First-principles data

crystal & space group & case & method & remark & result \\
\hline
dissociative electron ionisation of an isolated IrFCl₂ molecule into IrFCl⁺, atomic chlorine and 2 outgoing electrons & - & - & ωB97M-V//ωB97X-D3(BJ) & not checked against measurements & thermodynamic threshold energy at 0 K 12.70 eV \\
reaction Al(N(CH3)2)(Cp)* → Al(N(CH3)2)* + (Cp)* on Al-terminated RuAl(100) & - & - & harmonic transition-state theory on rev-vdW-DF2 & this method missed its lab check on barriers & log10 k_fwd (s⁻¹) at 200 °C 8.1; log10 k_fwd (s⁻¹) at 300 °C 8.9; log10 k_fwd (s⁻¹) at 400 °C 9.5; common logarithm of the rate constant of the back reaction in s⁻¹ per site, at 300 °C and unit coverages 8.4 \\
4H-silicon carbide & - & hydrogen interstitial paired with carbon-site chlorine, 4H polytype, charge -1, C1 but nearly Cs symmetry, local vibrational mode: the 2nd highest of 3 & RPBE at r2SCAN's lattice & - & harmonic frequency 1400 cm⁻¹ \\
amorphous HfO₂ film surface with an areal OH density of 6.7/nm² & - & tetrakis(ethylmethylamido)hafnium adsorbed on a full inhibitor layer of bis(dimethylamino)dimethylsilane (bound by SiMe2(NMe2)2 + H* → SiC4H12N* + C2H7N; 1.7 per nm²), less one molecule per cell,, surface cell area 1.19 nm² & transition-state theory on r2SCAN+rVV10 & not checked against measurements; crowded by its periodic images; one patch of a glass that a learned potential made; with estimated vibrations & Arrhenius E_des for intact molecular desorption at 250 °C 1.39 eV; log10(A_des / s⁻¹) for molecular desorption at 250 °C 20.4; common logarithm of k_des in s⁻¹ for the molecularly adsorbed species leaving intact at 150 °C 3.8; common logarithm of k_des in s⁻¹ for the molecularly adsorbed species leaving intact at 250 °C 7.0; common logarithm of k_des in s⁻¹ for the molecularly adsorbed species leaving intact at 350 °C 9.2 \\
N-adsorbed Mo(110) (θ = 10.7 N/nm², initially adsorbate-free surface) & - & reaction 1/2 N2(g) → N(surface), 0.84 nm² supercell & RPBE//r2SCAN+rVV10 & r2SCAN+rVV10 missed its lab check; a rebuilt layer, which a real surface needn't reach & mean ΔE_rxn from zero up to this coverage -1.02 eV; avg. reaction energy, initial coverage 7.2 nm⁻², final coverage as stated -0.43 eV \\
Ge(100)-(2×1):H with one H per dimer atom & - & etch step (*Ge)2(*GeH)GeH + HF(g) + NH3(g) → (*Ge)2(*GeH)GeF + H2(g) + NH3(g) (HF replacing H, with NH3 as the proton's relay), cell area 1.28 nm² & RPBE//r2SCAN+rVV10 & not checked against measurements & total binding energy of the two coadsorbed reactants relative to the free molecules and surface (negative if bound) -0.17 eV; overall reaction energy (isolated reactants to isolated products) -0.32 eV; reaction energy before product desorption (relative to isolated reactants) -0.20 eV; combined desorption energy of the two volatile products -0.12 eV \\
silicon & P6₃/mmc, hexagonal & slip by 1/3[-1-123] on (11-22), cut between adjacent atomic planes with a spacing of 1.23 Å & r2SCAN meta-GGA & - & magnitude of the slip displacement vector 7.410 Å \\
clean (111) facet of Cu & - & reaction C4H4N* + H2O → pyrrole + OH* at a full inhibitor layer of pyrrole (bound by pyrrole → C4H4N* + ½ H2; 4.0 per nm²), surface cell area 1.48 nm² & optB88-vdW//r2SCAN+rVV10 & r2SCAN+rVV10 missed its lab check on layers' densities and losses & TS energy relative to separated reactants -0.18 eV; ΔE, separated reactants → adsorbed products -0.41 eV; reaction energy including product desorption, relative to the separated reactants, with the surface annealed 0.42 eV \\
Li₂AuGe & F4̄3m, cubic & r²SCAN geometry & r2SCAN + SOC + Boltzmann transport with a constant mean free path & the same calculation in r2SCAN missed its lab check & ordinary Hall coefficient R0 in the weak-field limit at 295 K (negative for electron-like carriers) 2.15 ×10⁻¹⁰ m³/C \\
In-Ga-Zn oxide (amorphous, 1:1:4 metal atomic ratio) & - & O atom (bonded to 1 In, 1 Ga and 2 Zn; 3.22 Å from the defect) at an O vacancy (charge 0; the missing O was bonded to 1 Ga and 2 Zn; nearest metals Ga at 1.5 Å, Zn at 1.7 Å, Zn at 1.7 Å, Zn at 3.4 Å and Zn at 3.4 Å) & LAK on r2SCAN geometries & such values missed their lab check; a learned potential made the glass & ¹⁷O NMR quadrupolar coupling parameter C_Q -2.27 MHz \\
wurtzite GaN with Sc on 16.7% of the cation sites, with the dopants filling whole columns along c & - & stress-free, Ga40Sc8N48 cell & HSE06 hybrid DFT & not checked against measurements & squared thickness-mode coupling factor k_t² 4.1 % \\
beta-silicon nitride & - & nitrogen self-interstitial, charge -2, spin 1/2, about C1 symmetry, nucleus: Si with 5 N at 1.75 to 1.89 Å, 1.83 Å from the atom with the most spin & DD-PBE0 on HSE06 geometries & this charge is never the stable one; the isotropic part lacks core polarization & isotropic hyperfine constant a(²⁹Si) 11.6 MHz; A_dip(²⁹Si) (A∥ = A_iso + 2A_dip) -2.66 MHz \\
formation of the CO⁺ fragment ion via e⁻ + Au(CO) → Au + CO⁺ + 2e⁻ in the gas phase & - & - & ωB97M-V//ωB97X-D3(BJ) & not checked against measurements & thermodynamic threshold energy at 0 K 14.65 eV \\
amorphous In-Ga-Zn oxide (In:Ga:Zn = 3:2:1) & - & H atom (neighbours In at 1.78 Å (which has 4 O), Zn at 2.03 Å (4 O); nearest O at 2.55 and 2.82 Å) at an O vacancy holding two H (charge 0; as two H on metals; the missing O was bonded to 2 In and 1 Zn; nearest metals In at 2.0 Å, Zn at 2.3 Å, In at 2.4 Å, Ga at 2.8 Å and Ga at 3.4 Å) & HSE06 on r2SCAN geometries & such values missed their lab check, which had only other elements; a learned potential made the glass & ²H quadrupole coupling constant C_Q 0.062 MHz; ηQ 0.16 \\
platinum silicide (201) surface & Pnma, orthorhombic & outer planes as cut: Si/Pt/Pt/Si at depths of 0.0/0.1/1.1/1.2 Å, axes: 5.7 × 3.6 × 6.0 Å & r2SCAN+rVV10//rev-vdW-DF2 & not checked against measurements & surface energy γ 1.90 J m-2 \\
In-Ga-Zn oxide (amorphous, 1:1:2 metal atomic ratio) & - & Zn atom (neighbours O at 1.97, 1.97 and 1.99 Å; H at 1.65 Å; nearest metal Zn at 2.78 Å; 1.65 Å from the defect) at an O vacancy holding one H (charge -1; as H on metal; the missing O was bonded to 1 In, 1 Ga and 2 Zn; nearest metals Zn at 1.9 Å, Zn at 1.9 Å, In at 2.5 Å, Ga at 2.9 Å and In at 3.4 Å) & r2SCAN meta-GGA & not checked against measurements; a learned potential made the glass; it may ionize in a larger cell; metals trap two of the electrons, and in HSE06 such forms are almost never as stable as charge +1; includes a lasting rearrangement of the glass; without the cell's charged background, about 0.2 eV higher per unit of positive charge; with the core hole its sign may differ & Zn 1s binding energy shift in the initial-state approximation, relative to the Zn mean in the pristine film 0.81 eV; initial-state Zn 1s core-level binding energy shift relative to the same atom in the defect-free structure 0.73 eV \\
Ru(0001), with a quarter layer of O in hcp hollows (2×2) & - & C atom (in C8H13Pt; bonded to 3 H and C) of the adsorbed product of the step Pt(MeCp)Me3 → Pt(MeCp)Me2* + Me*, coverage 0.99 per nm² & r2SCAN on r2SCAN+rVV10 geometries & the product may have lower forms; the hole is probably overscreened in this small cell; a charge-transfer final state, so the main line may lie higher & Bader charge of C with the core hole (hole charge included) -1.11 e; Bader electrons gained by the adsorbate upon core-hole creation (overestimates the charge transfer) 0.68 \\
glassy InGaZnO₄ & - & O atom (neighbours Zn at 1.98 Å (which has 5 O), Zn at 2.09 Å (4 O), In at 2.14 Å (4 O), In at 2.36 Å (3 O); 3.03 Å from the defect) at an O vacancy holding one H (charge -1; as H on metal; the missing O was bonded to 2 In, 1 Ga and 1 Zn; nearest metals Zn at 1.6 Å, Ga at 2.2 Å, In at 2.4 Å, Ga at 3.1 Å and In at 3.3 Å) & r2SCAN meta-GGA & not checked against measurements; a learned potential made the glass; metals trap two of the electrons, and in HSE06 such forms are almost never as stable as charge +1; without the cell's charged background, about 0.2 eV higher per unit of positive charge; with the core hole its sign may differ & O 1s binding energy shift in the initial-state approximation, relative to the O mean in the pristine film 0.22 eV; initial-state O 1s core-level binding energy shift relative to the same atom in the defect-free structure 0.87 eV \\
zinc-blende Si₀.₅Ge₀.₅ & - & silicon-site vacancy paired with a germanium-site vacancy, an ordered alloy, charge -3, spin 1/2, about C1 symmetry, nucleus: Si with 4 Ge at 2.41 to 2.45 Å, 5.69 Å from the atom with the most spin & HSE06 hybrid DFT & sensitive to the k-mesh & Voronoi spin population of the atom 0.047 electrons; Ns↑ − Ns↓ in the atom's PAW sphere 0.004 electrons; p-projected spin magnetization within the atom's PAW sphere 0.015 electrons; atomic d spin population ρd (PAW sphere) 0.001 electrons \\
gaseous MoO2EtCl & - & name: chloro(ethyl)dioxomolybdenum & ωB97M-V without VV10//ωB97X-D3(BJ) & not checked against measurements & average static electronic dipole polarizability 12.5 Å3 \\
amorphous In-Ga-Zn oxide (In:Ga:Zn = 2:1:2) & - & O atom (bonded to 1 In and 2 Zn; 2.31 Å from the defect) at interstitial H (charge +1; as a hydroxyl; nearest metals Zn at 2.5 Å, Zn at 2.6 Å, In at 2.8 Å, Zn at 2.9 Å and Zn at 3.0 Å) & r2SCAN meta-GGA & not checked against measurements; a learned potential made the glass; without the cell's charged background, about 0.2 eV higher per unit of positive charge; with the core hole its sign may differ & O 1s binding energy shift in the initial-state approximation, relative to the O mean in the pristine film -0.12 eV; initial-state O 1s core-level binding energy shift relative to the same atom in the defect-free structure 0.27 eV \\
(0001)-oriented α-Al₂O₃ with its surface hydroxylated to 15.3 bridging OH per nm² & - & surface O atom (bonded to Al, and to P of the adsorbate; accepting an H bond from O; 0.3 Å above the adsorbate-free surface's top heavy atom) beside reacted PCl3 (split into Cl2P (on O) and HCl (with H from the slab, with no bond to the surface)), surface concentration Γ = 0.73 nm⁻² & r2SCAN+rVV10 & other products may be lower & interatomic distance between bonded O and Al atoms 1.93 Å; O(surface)-P(adsorbate) bond distance 1.56 Å; H···A hydrogen-bond length (accepted from O) 2.30 Å \\
rutile TiO2 with 2 Al for Ti and 1 O vacancy in 8 formula units & - & lowest arrangement found, (101) film strained 50% of the way to the lattice of MoO2, space group P1, the ideal rutile cell's axes & DFT-LDA & not checked against measurements & lattice parameter along the a axis 4.529 Å; b-axis lattice constant 4.660 Å; c-axis length 2.907 Å; formula-unit volume 30.64 Å3; maximum deviation of the cell angles from 90° 1.9 degrees \\
Cu native-oxide surrogate, Cu₂O(100) with 5.6 bridging OH per square nanometer & - & reaction Hf(NMe2)4 → Hf(NMe2)3* + NMe2* (Hf(NMe2)4 = tetrakis(dimethylamido)hafnium) at a full inhibitor layer of 3-hexyne (bound by hexyne + H* → C6H11*; 2.8 per nm²), A = 1.43 nm², P = 10 Pa & transition-state theory on rev-vdW-DF2//r2SCAN+rVV10 & not checked against measurements; a higher saddle may lie on the way; an unconfirmed saddle; with estimated vibrations & lg(k/s⁻¹) for the reaction starting from the adsorbed state, 250 °C -14.8 \\